First-principles data

Mn16SnSi15O48 (P1) by r2SCAN+U -> density 3.91 g/cm³, energy above competing phases 20 meV/atom
Sc3Te2S2 (C2/m, monoclinic) by r2SCAN+rVV10 -> density 4.59 g/cm³, energy above competing phases 47 meV/atom, cohesive energy 5.22 eV/atom, states at Fermi level 0.29 per eV per atom